β-ZrSi, uniaxial strain ε = +1.2% along [010] by HLE17 → density of electronic states g(E) within roughly 0.2 eV on either side of the Fermi level 0.307 states/eV per atom, average band velocity magnitude at EF 4.552 10⁵ m/s
HfZr₂Pt₃In₃ (Amm2) by BEEF-vdW → density of electronic states g(E) within roughly 0.2 eV on either side of the Fermi level 0.440 states/eV per atom
YGaH₆ (R3̄m), +1% biaxial strain parallel to (0001) by rVV10 → density of electronic states g(E) within roughly 0.2 eV on either side of the Fermi level 0.081 states/eV per atom, elastic strain energy 0.736 meV per atom, average of the two in-plane principal stresses (tension taken as positive) 1.607 GPa
InSnCu4 (F-43m) by optB88-vdW → density of electronic states g(E) within roughly 0.2 eV on either side of the Fermi level 0.241 states/eV per atom